- Co<sub>3</sub>B<sub>2</sub> (No. 2): r²SCAN net spin moment 0.56 μB/atom